When the reaction O-GaEt2* + H2 → O-GaHEt* + C2H6 (co-reactant's ligand exchange; following O-H* + GaEt3 → O-GaEt2* + C2H6; the grafted Ga is bonded to one O and one OH of the surface) on low-cristobalite SiO2(101) carrying 4.9 single (Q³) SiOH groups per 100 Å² (lateral cell size 1.63 nm²) is calculated with transition-state theory on r2SCAN+rVV10 (remark: this method missed its lab check on barriers), the log10 of the rate of crossing the barrier in s⁻¹ (from the gas at 1 Torr, per free site, 100 °C) is -19.5, the log10 of the rate of crossing the barrier in s⁻¹ (from the gas at 1 Torr, per free site, 200 °C) is -14.4, the log10 of the rate of crossing the barrier in s⁻¹ (from the gas at 1 Torr, per free site, 300 °C) is -11.1 and the log10 of the rate of crossing the barrier in s⁻¹ (from the gas at 1 Torr, per free site, 400 °C) is -8.8.

We ran transition-state theory on r2SCAN+rVV10 on the etch step (*Si)2(*SiBr)SiBr + H(g) → (*Si)(*SiBr)SiHBr + *Si• (H• breaking the Si-Si back bond) on (2×1)-reconstructed Si(100) carrying one Br on every dimer atom (A = 1.18 nm² per surface cell) (remark: this method missed its lab check on barriers; semilocal DFT tends to lower or remove radicals' barriers; the saddle may be that of another motion) and found that its log10 of the rate of crossing the barrier in s⁻¹ (from the gas at 1 Torr, per free site, 250 °C) is 5.6 and its log10 of the rate of crossing the barrier in s⁻¹ (from the gas at 1 Torr, per free site, 600 °C) is 5.5.

We ran transition-state theory on r2SCAN+rVV10 on the etch step (*N)2(*NH)Si(CH3) + HF(g) → (*N)2(*NH)SiF + CH4(g) (HF replacing CH3) on β-Si3N4(0001) slab capped with 6.0 NH2/nm² and 6.0 NH/nm² (1.50 nm² slab model) (remark: this method missed its lab check on barriers; a higher saddle may lie on the way) and found that its log10 of the rate of crossing the barrier in s⁻¹ (from the gas at 1 Torr, per free site, 250 °C) is -9.0, its log10 of the rate of crossing the barrier in s⁻¹ (from the gas at 1 Torr, per free site, 600 °C) is -4.0, its log10 of the rate constant of crossing the barrier in s⁻¹ (from the adsorbed state, 25 °C) is -21.1, its log10 of the rate constant of crossing the barrier in s⁻¹ (from the adsorbed state, 250 °C) is -6.3 and its log10 of the rate constant of crossing the barrier in s⁻¹ (from the adsorbed state, 600 °C) is 1.6.

When the ligand transfer F* + B(OCH3)3 → OCH3* + BF(OCH3)2, which hands OCH3 to a top La atom (originally bonded to 9 F) on LaF3(0001) (1.33 nm² cell) is calculated with transition-state theory on HSE06-D3(BJ)//r2SCAN+rVV10 (remark: r2SCAN+rVV10 missed its lab check on barriers; a higher saddle may lie on the way; a lower path may exist; the products lie above the transition state; the saddle covers only a later part of the step), the log10 of the rate of crossing the barrier in s⁻¹ (from the gas at 1 Torr, per free site, 150 °C) is -2.1, the log10 of the rate of crossing the barrier in s⁻¹ (from the gas at 1 Torr, per free site, 250 °C) is -1.9, the log10 of the rate of crossing the barrier in s⁻¹ (from the gas at 1 Torr, per free site, 350 °C) is -1.7, the log10 of the rate constant of crossing the barrier in s⁻¹ (from the adsorbed state, 150 °C) is -2.0, the log10 of the rate constant of crossing the barrier in s⁻¹ (from the adsorbed state, 250 °C) is 0.9 and the log10 of the rate constant of crossing the barrier in s⁻¹ (from the adsorbed state, 350 °C) is 2.8.

When the reaction Si3H8(g) → Si3H7* + H* (dissociative adsorption) at neighbouring atoms of two dimers in one row (bare Ge and bare Ge) on clean Ge(001) 2×1 (lateral cell area of 2.56 nm²) is calculated with transition-state theory on HSE06-D3(BJ)//r2SCAN+rVV10 (remark: r2SCAN+rVV10 missed its lab check on barriers), the log10 of the rate of crossing the barrier in s⁻¹ (from the gas at 1 Torr, per free site, 300 °C) is 3.0, the log10 of the rate of crossing the barrier in s⁻¹ (from the gas at 1 Torr, per free site, 400 °C) is 2.5, the log10 of the rate of crossing the barrier in s⁻¹ (from the gas at 1 Torr, per free site, 500 °C) is 2.2, the log10 of the rate constant of crossing the barrier in s⁻¹ (from the adsorbed state, 300 °C) is 7.1, the log10 of the rate constant of crossing the barrier in s⁻¹ (from the adsorbed state, 400 °C) is 7.9 and the log10 of the rate constant of crossing the barrier in s⁻¹ (from the adsorbed state, 500 °C) is 8.6.

When the reaction O-InMe2* + N2O → O-InMe(OMe)* + N2 (oxidant's insertion; following O-H* + InMe3 → O-InMe2* + CH4; the grafted In is bonded to one O and one OH of the surface) on hydroxylated bixbyite In2O3(111), with 3.4 bridging OH per nm² (1.78 nm² cell) is calculated with transition-state theory on r2SCAN+rVV10 (remark: not checked against measurements), the log10 of the rate of crossing the barrier in s⁻¹ (from the gas at 1 Torr, per free site, 100 °C) is -19.4, the log10 of the rate of crossing the barrier in s⁻¹ (from the gas at 1 Torr, per free site, 200 °C) is -14.6, the log10 of the rate of crossing the barrier in s⁻¹ (from the gas at 1 Torr, per free site, 300 °C) is -11.5, the log10 of the rate of crossing the barrier in s⁻¹ (from the gas at 1 Torr, per free site, 400 °C) is -9.2, the log10 of the rate constant of crossing the barrier in s⁻¹ (from the adsorbed state, 100 °C) is -14.3 and the log10 of the rate constant of crossing the barrier in s⁻¹ (from the adsorbed state, 200 °C) is -8.5.

When the reaction AsH3(g) + Cl* → AsH2* + HCl(g) (exchange with a surface group; the molecule's H atom bonds to the surface group's Cl atom, and the rest of the molecule stays on the surface) at a surface Ga atom on otherwise clean GaAs(110) (a neighbouring As bears H, 1.35 nm² cell) is calculated with transition-state theory on HSE06-D3(BJ)//r2SCAN+rVV10 (remark: not checked against measurements; the barrier may be largely the molecule's release from another site; the products lie above the transition state), the log10 of the rate of crossing the barrier in s⁻¹ (from the gas at 1 Torr, per free site, 400 °C) is -0.9, the log10 of the rate of crossing the barrier in s⁻¹ (from the gas at 1 Torr, per free site, 550 °C) is -0.3, the log10 of the rate of crossing the barrier in s⁻¹ (from the gas at 1 Torr, per free site, 700 °C) is 0.2, the log10 of the rate constant of crossing the barrier in s⁻¹ (from the adsorbed state, 400 °C) is 2.0, the log10 of the rate constant of crossing the barrier in s⁻¹ (from the adsorbed state, 550 °C) is 3.9 and the log10 of the rate constant of crossing the barrier in s⁻¹ (from the adsorbed state, 700 °C) is 5.2.

When the etch step *TiF2 + HCl(g) → *TiF2-Cl + H (on 1 O) (HCl splitting its H-Cl bond) on fluorinated TiO2(101) (anatase) bearing 5.2 terminal F/nm² and 5.2 bridging F/nm² (1.16 nm² slab model) is calculated with transition-state theory on RPBE//r2SCAN+rVV10 (remark: not checked against measurements), the log10 of the rate of crossing the barrier in s⁻¹ (from the gas at 1 Torr, per free site, 25 °C) is -24.5, the log10 of the rate of crossing the barrier in s⁻¹ (from the gas at 1 Torr, per free site, 250 °C) is -13.0 and the log10 of the rate of crossing the barrier in s⁻¹ (from the gas at 1 Torr, per free site, 600 °C) is -6.8.

We ran transition-state theory on rev-vdW-DF2//r2SCAN+rVV10 on the etch step (*NH)2(*O)Si(OH) + HCl(g) → (*NH)2(*O)SiCl + H2O(g) (HCl replacing OH) on a-Si2N2O (1.7 NH2 nm⁻², 3.4 OH nm⁻², 3.4 NH nm⁻²) (Si site, starting coordination 2 O (1.62, 1.66 Å) + 2 N (1.70, 1.73 Å), rupture of the 1.62 Å bond, lateral cell area 1.18 nm²) (remark: r2SCAN+rVV10 missed its lab check on barriers; its edge-sharing tetrahedra may be unusually reactive; one patch of a glass that a learned potential made; one site of one small amorphous model; the surface is metastable, as it has a lower form) and found that its log10 of the rate of crossing the barrier in s⁻¹ (from the gas at 1 Torr, per free site, 250 °C) is -6.1 and its log10 of the rate of crossing the barrier in s⁻¹ (from the gas at 1 Torr, per free site, 600 °C) is -2.5.

When the ligand transfer F* + HCOOH → HCOO* + HF, which hands HCOO to a top Zr atom (originally bonded to 5 F and 3 O) on fluorinated monoclinic ZrO2(-111), with 18.0 F per nm² (1.33 nm² cell) is calculated with transition-state theory on RPBE//r2SCAN+rVV10 (remark: r2SCAN+rVV10 missed its lab check on barriers; the products lie above the transition state; the starting site has a lower form; the surface is metastable, as it has a lower form), the log10 of the rate of crossing the barrier in s⁻¹ (from the gas at 1 Torr, per free site, 150 °C) is -10.0, the log10 of the rate of crossing the barrier in s⁻¹ (from the gas at 1 Torr, per free site, 250 °C) is -8.1, the log10 of the rate of crossing the barrier in s⁻¹ (from the gas at 1 Torr, per free site, 350 °C) is -6.7, the log10 of the rate constant of crossing the barrier in s⁻¹ (from the adsorbed state, 150 °C) is 0.6 and the log10 of the rate constant of crossing the barrier in s⁻¹ (from the adsorbed state, 250 °C) is 2.8.

We ran transition-state theory on ωB97M-V//r2SCAN+rVV10 on the ligand transfer F* + SnCl4 → Cl* + SnFCl3, which hands Cl to a top Hf atom (originally bonded to 6 F) on HfF4(100) (1.52 nm² cell) (remark: r2SCAN+rVV10 missed its lab check on barriers; a higher saddle may lie on the way; the products lie above the transition state) and found that its log10 of the rate of crossing the barrier in s⁻¹ (from the gas at 1 Torr, per free site, 150 °C) is 3.1, its log10 of the rate of crossing the barrier in s⁻¹ (from the gas at 1 Torr, per free site, 250 °C) is 2.5, its log10 of the rate of crossing the barrier in s⁻¹ (from the gas at 1 Torr, per free site, 350 °C) is 2.1, its log10 of the rate constant of crossing the barrier in s⁻¹ (from the adsorbed state, 150 °C) is 6.6, its log10 of the rate constant of crossing the barrier in s⁻¹ (from the adsorbed state, 250 °C) is 7.7 and its log10 of the rate constant of crossing the barrier in s⁻¹ (from the adsorbed state, 350 °C) is 8.3.

When the etch step CF4(g) → CF3 (on 1 C) + F (on 1 C) (CF4 breaking its C-F bond) on clean, unpassivated diamond(100) (2 × 1) with non-buckled dimers (1.01 nm² slab model) is calculated with transition-state theory on rev-vdW-DF2//r2SCAN+rVV10 (remark: not checked against measurements; its electronic state is in doubt; r2SCAN+rVV10's magnetism here may be an artefact), the log10 of the rate of crossing the barrier in s⁻¹ (from the gas at 1 Torr, per free site, 25 °C) is -26.6, the log10 of the rate of crossing the barrier in s⁻¹ (from the gas at 1 Torr, per free site, 250 °C) is -13.7, the log10 of the rate of crossing the barrier in s⁻¹ (from the gas at 1 Torr, per free site, 600 °C) is -6.6, the log10 of the rate constant of crossing the barrier in s⁻¹ (from the adsorbed state, 25 °C) is -18.7 and the log10 of the rate constant of crossing the barrier in s⁻¹ (from the adsorbed state, 250 °C) is -5.1.